DFT results

compound  case  method  Bader charge of Pb [e]  Hirshfeld moment of Pb [μB]  net spin moment [μB]  shortest Pb-S distance [Å]
one Pb atom on a free-standing 1H-WS₂ sheet with an O impurity on one S site of the upper surface  where it lands from below  r2SCAN+rVV10  0.26  1.45  2  2.67